Simulation summary

Within r²SCAN+rVV10, CuP₄Se₃Cl in P2₁/c, no. 14 is found to have a valence-band density-of-states effective mass of 3.6 mₑ, a valence-band effective DOS at room temperature of 1.7e+20 per cm³ and a VB1–VB2 splitting of 0.00 eV. C₂H₆CuISe in P2₁/c, no. 14 was studied in r²SCAN+rVV10, where its valence-band density-of-states effective mass equals 4.3 mₑ, its valence-band effective DOS at room temperature equals 2.3e+20 per cm³ and its VB1–VB2 splitting equals 0.00 eV. HgC4N2H4Cl2 in C2/m was studied in r²SCAN+rVV10, where its valence-band density-of-states effective mass equals 2.2 mₑ, its valence-band effective DOS at room temperature equals 8.3e+19 per cm³ and its VB1–VB2 splitting equals 0.13 eV. Within r²SCAN+rVV10, Sc2OCl3 in C2/m is found to have a valence-band density-of-states effective mass of 16 mₑ and a valence-band effective DOS at room temperature of 1.7e+21 per cm³. Bi₂GaS₄Cl in C2/m, no. 12 was studied in r²SCAN+rVV10, where its valence-band density-of-states effective mass equals 1.2 mₑ, its valence-band effective DOS at room temperature equals 3.4e+19 per cm³ and its VB1–VB2 splitting equals 0.19 eV. NaAuI6 in P-1 was studied in r²SCAN+rVV10, where its valence-band density-of-states effective mass equals 3.3 mₑ, its valence-band effective DOS at room temperature equals 1.5e+20 per cm³ and its VB1–VB2 splitting equals 0.08 eV. Gd₂Sc₂BI₅ in C2/m, no. 12 was studied in r²SCAN+rVV10, where its valence-band density-of-states effective mass equals 1.8 mₑ, its valence-band effective DOS at room temperature equals 6.1e+19 per cm³ and its splitting between the top valence band and the next same-spin band equals 0.02 eV. Within r²SCAN+rVV10, C6H18CoHgN4S5Sb2 in P-1 is found to have a valence-band density-of-states effective mass of 10 mₑ, a valence-band effective DOS at room temperature of 8e+20 per cm³ and a splitting between the top valence band and the next same-spin band of 0.06 eV. CaH₂At₂ in C2/m, no. 12 was studied in r²SCAN+rVV10, where its valence-band density-of-states effective mass equals 3.5 mₑ, its valence-band effective DOS at room temperature equals 1.7e+20 per cm³ and its VB1–VB2 splitting equals 0.00 eV. BiMgO2F in P21/m was studied in r2SCAN, where its valence-band density-of-states effective mass equals 5.1 mₑ, its valence-band effective DOS at room temperature equals 2.9e+20 per cm³ and its VB1–VB2 splitting equals 0.31 eV. C4H4CdCl2N6 in C2/c was studied in r²SCAN+rVV10, where its valence-band density-of-states effective mass equals 4.3 mₑ, its valence-band effective DOS at room temperature equals 2.3e+20 per cm³ and its VB1–VB2 splitting equals 0.00 eV. InIBr₂ in C2/m, no. 12 was studied in r²SCAN+rVV10, where its valence-band density-of-states effective mass equals 2.1 mₑ, its valence-band effective DOS at room temperature equals 7.6e+19 per cm³ and its VB1–VB2 splitting equals 0.04 eV. Co₂VS₃ in P2₁/m, no. 11 was studied in r²SCAN+rVV10, where its valence-band density-of-states effective mass equals 3.1 mₑ, its valence-band effective DOS at room temperature equals 1.4e+20 per cm³ and its splitting between the top valence band and the next same-spin band equals 0.00 eV. Within r²SCAN+rVV10, C16H12Ag2N8 in P-1 is found to have a valence-band density-of-states effective mass of 2.5 mₑ, a valence-band effective DOS at room temperature of 9.8e+19 per cm³ and a VB1–VB2 splitting of 0.26 eV. InIrBr₆ in C2, no. 5 was studied in r²SCAN+rVV10, where its valence-band density-of-states effective mass equals 4.5 mₑ, its valence-band effective DOS at room temperature equals 2.4e+20 per cm³ and its VB1–VB2 splitting equals 0.17 eV. C₂₂H₂₄N₆O₁₂Zn₂ in P-1, no. 2 was studied in r²SCAN+rVV10, where its valence-band density-of-states effective mass equals 13 mₑ, its valence-band effective DOS at room temperature equals 1.2e+21 per cm³ and its VB1–VB2 splitting equals 0.07 eV. SrIn(BF₄)F₂ in P1, no. 1 was studied in r²SCAN+rVV10, where its valence-band density-of-states effective mass equals 11 mₑ, its valence-band effective DOS at room temperature equals 8.9e+20 per cm³ and its VB1–VB2 splitting equals 2.72 eV. Within r²SCAN+rVV10, NaClF₆ in C2/m, no. 12 is found to have a valence-band density-of-states effective mass of 5.0 mₑ, a valence-band effective DOS at room temperature of 2.8e+20 per cm³ and a VB1–VB2 splitting of 1.47 eV. PoSeS in P2₁/m, no. 11 was studied in r²SCAN+rVV10, where its valence-band density-of-states effective mass equals 1.2 mₑ, its valence-band effective DOS at room temperature equals 3.5e+19 per cm³ and its VB1–VB2 splitting equals 0.05 eV. Within r²SCAN+rVV10, BiSbCl in C2/m, no. 12 is found to have a valence-band density-of-states effective mass of 0.44 mₑ, a valence-band effective DOS at room temperature of 7.4e+18 per cm³ and a VB1–VB2 splitting of 0.16 eV. IrI₃ (iridium triiodide) in C2/m, no. 12 was studied in r²SCAN+rVV10, where its valence-band density-of-states effective mass equals 1.6 mₑ, its valence-band effective DOS at room temperature equals 5.2e+19 per cm³ and its VB1–VB2 splitting equals 0.17 eV. ordered Bi₂Se₁.₅S₁.₅ in Pmc2₁, no. 26 was studied in r²SCAN+rVV10, where its valence-band density-of-states effective mass equals 1.5 mₑ, its valence-band effective DOS at room temperature equals 4.8e+19 per cm³ and its VB1–VB2 splitting equals 0.07 eV. Within r²SCAN+rVV10, SnNSe in P2₁/c, no. 14 is found to have a valence-band density-of-states effective mass of 1.0 mₑ, a valence-band effective DOS at room temperature of 2.7e+19 per cm³ and a VB1–VB2 splitting of 0.23 eV. GaTe in C2/m was studied in r²SCAN+rVV10, where its valence-band density-of-states effective mass equals 0.81 mₑ, its valence-band effective DOS at room temperature equals 1.8e+19 per cm³ and its VB1–VB2 splitting equals 1.20 eV.